Simulation summary

| crystal | symmetry | case | theory | average volume per atom [Å³ per atom] |
|---|---|---|---|---|
| ordered Sn0.375Ge0.0625Si0.5625 | R3m, no. 160 | -0.5% uniaxial deformation along [11-20] | DFT (PBE) | 26 |